RPBE//rev-vdW-DF2 gives the reaction TiCl4* → TiCl3* + Cl* on Al-terminated γ-TiAl(110) precovered with 8.8 Cl per nm² (1.37 nm² surface supercell) (remark: the layer has a lower arrangement that the search missed; the surface itself rearranges; the layer rearranges into a higher form than its reference, and a lower one may exist; the search may have missed a lower arrangement of the layer; may include a further rebuilding of the surface; the layer is metastable; only an estimate, as no saddle converged; it binds differently on the clean surface) a ΔETS relative to the clean surface (gas-phase reference for both) of 5.56 eV.